We ran LDA on a sheet of InGaSe<sub>2</sub> [P6<sub>3</sub>mc] (2L) (remark: doubtful) and found that its conduction band minimum below the vacuum level is 4.7 eV.
We ran PBEsol on the RbNaClI(110) surface [P4mm] (6.5 Å slab) and found that its conduction band minimum below the vacuum level is 1.9 eV.
We ran HSE06 on a sheet of Bi<sub>3</sub>SbSe<sub>3</sub>Te<sub>3</sub> [Cm] (2L) (remark: doubtful) and found that its conduction band minimum below the vacuum level is 4.6 eV.
We ran revTPSS on a sheet of 1T-stannic sulfide (3L) and found that its conduction band minimum below the vacuum level is 5.2 eV. As measured, SnS2 (P-3m1) has an electron affinity of 4.16 eV (single crystal, 300 K, slight surface contamination, possible band bending, XPS and IPES).
We ran HSEsol on a sheet of BN (boron nitride) [P-6m2] (3L) and found that its conduction band minimum below the vacuum level is 0.9 eV. In the lab, BN (cubic, F-43m) shows an electron affinity of -0.3 eV.
When the anti-CdCl2-type cesium monoxide(11-20) surface [R-3m] (8.2 Å slab) is calculated with r2SCAN, the conduction band minimum below the vacuum level is 1.0 eV. Experiment gives Cs2O (R-3m) an electron affinity of 0.6 eV (approximate).
When the (11-20) surface of SnCd2Se2Te [P-3m1] (4.2 Å film) is calculated with PBEsol, the conduction band minimum below the vacuum level is 4.0 eV.
We ran revPBE on the (110) surface of Lu2Si2O7 [C2/m] (15.8 Å film) and found that its conduction band minimum below the vacuum level is 1.9 eV.